DFT results

r²SCAN run on Ir2Pt6BeSi3 (space group P-4m2), (201) surface finished: surface energy = 2.1 J/m2
r²SCAN run on K3MgTiBr9 (space group P63) finished: formation energy = -1.7 eV/atom
r2SCAN+rVV10 run on ordered PbSn₀.₅Ge₀.₅Te₂ (space group Cm), temperature: 300 finished: lattice thermal conductivity in its best direction at 300 K by the Boltzmann equation in r2SCAN = 0.93 W/(m K), mean lattice thermal conductivity with one isotope of each element at 300 K by the Boltzmann equation in r2SCAN = 0.79 W/(m K), share of the heat-carrying phonons' scattering that is by four-phonon collisions at 300 K by the Boltzmann equation in r2SCAN = 14.0 %, free path beyond which half of the heat is carried at 300 K by the Boltzmann equation in r2SCAN = 6.7 nm, lattice thermal conductivity along a at 300 K by the Boltzmann equation in r2SCAN = 0.62 W/(m K), lattice thermal conductivity along b at 300 K by the Boltzmann equation in r2SCAN = 0.93 W/(m K)
HSE run on Gd₆WO₁₂ (space group R3̄) finished: computed band gap = 4.4 eV
r2SCAN+rVV10 run on Cd₄PTe₂I (space group Pmn2₁) finished: density = 5.41 g/cm³, energy above competing phases = 13 meV/atom, cohesive energy = 2.34 eV/atom
r²SCAN run on Al₁₅Si₄ (space group I4̄3d) finished: magnetic moment = 0.0 μB/atom
r²SCAN run on ZnBe₁₅O₁₆ (space group R3m) finished: bulk modulus = 217 GPa
the Bethe-Salpeter equation (on r2SCAN's bands) run on KBeP₃O₉ (space group P2₁2₁2₁) finished: binding energy of the lowest singlet exciton by the Bethe-Salpeter equation = 1.349 eV, height of the lowest singlet exciton above the lowest triplet = 206.4 meV, best-polarised oscillator strength of the first bright exciton = 0.6 per nm³, total oscillator strength of the first bright exciton = 0.19 per nm³, separation of the lowest singlet from the first that isn't dark = 0.000 meV, height of the first bright exciton above the lowest singlet = 188 meV
r2SCAN+rVV10 run on InAsSe3 (space group Pnma) finished: magnetic moment = 0.0 μB/atom
HSE run on Li₂LuYFe₂H₁₂ (space group P3m1) finished: computed band gap = 3.5 eV
r2SCAN+rVV10 run on K₂Cu₃Se₃ (021) surface (space group Cmcm) finished: surface energy = 0.3 J/m2
perturbation theory (r2SCAN) run on ordered SnTe₀.₂S₀.₈ (space group Cc), temperature: 600, bands: hse06, carriers: holes, doping: 19 finished: electronic permittivity, as AMSET was given it = 11.6